{"compound": "gaseous Ru(PhEt)(chd)", "system": "10 Pa in 100 Pa of N2, PhEt: ethylbenzene, chd: 1,3-cyclohexadiene", "method": "unimolecular rate theory on ωB97M-V//PBE0-D3(BJ)", "remark": "this method missed its lab check on main-group rates; faster routes may be missing; unsure, as CCSD(T) disagrees", "log10 of an upper bound on the total one-step unimolecular decomposition rate in s⁻¹ (100 °C)": -22.6, "log10 of an upper bound on the total one-step unimolecular decomposition rate in s⁻¹ (200 °C)": -13.6, "log10 of an upper bound on the total one-step unimolecular decomposition rate in s⁻¹ (300 °C)": -7.7, "log10 of an upper bound on the total one-step unimolecular decomposition rate in s⁻¹ (400 °C)": -3.6, "temperature at which an upper bound on the total one-step unimolecular decomposition rate reaches 0.01 s⁻¹ [°C]": 450}
{"compound": "gaseous Al(hfac)I2", "system": "10 Pa in 100 Pa of N2, hfac: hexafluoroacetylacetonate", "method": "unimolecular rate theory on CCSD(T)//PBE0-D3(BJ)", "remark": "the same calculation in ωB97M-V missed its lab check on main-group rates", "log10 of an upper bound on the total one-step unimolecular decomposition rate in s⁻¹ (100 °C)": -21.7, "log10 of an upper bound on the total one-step unimolecular decomposition rate in s⁻¹ (200 °C)": -13.6, "log10 of an upper bound on the total one-step unimolecular decomposition rate in s⁻¹ (300 °C)": -8.3, "log10 of an upper bound on the total one-step unimolecular decomposition rate in s⁻¹ (400 °C)": -4.5, "temperature at which an upper bound on the total one-step unimolecular decomposition rate reaches 0.01 s⁻¹ [°C]": 490}
{"compound": "gaseous TiI4", "system": "at 10 Pa with 100 Pa N2 as the bath gas", "method": "unimolecular rate theory on PBE0-D3(BJ)", "remark": "the same calculation in ωB97M-V missed its lab check on main-group rates", "log10 of an upper bound on the total one-step unimolecular decomposition rate in s⁻¹ (100 °C)": -15.6, "log10 of an upper bound on the total one-step unimolecular decomposition rate in s⁻¹ (200 °C)": -9.5, "log10 of an upper bound on the total one-step unimolecular decomposition rate in s⁻¹ (300 °C)": -5.7, "log10 of an upper bound on the total one-step unimolecular decomposition rate in s⁻¹ (400 °C)": -3.1, "temperature at which an upper bound on the total one-step unimolecular decomposition rate reaches 0.01 s⁻¹ [°C]": 455}
{"compound": "gaseous Al(EtCp)Cl2", "system": "at 10 Pa with 100 Pa N2 as the bath gas", "method": "unimolecular rate theory on r²SCAN-D4//PBE0-D3(BJ)", "remark": "the same calculation in ωB97M-V missed its lab check on main-group rates", "log10 of an upper bound on the total one-step unimolecular decomposition rate in s⁻¹ (100 °C)": -11.0, "log10 of an upper bound on the total one-step unimolecular decomposition rate in s⁻¹ (200 °C)": -5.8, "log10 of an upper bound on the total one-step unimolecular decomposition rate in s⁻¹ (300 °C)": -2.5, "log10 of an upper bound on the total one-step unimolecular decomposition rate in s⁻¹ (400 °C)": -0.1, "temperature at which an upper bound on the total one-step unimolecular decomposition rate reaches 0.01 s⁻¹ [°C]": 320}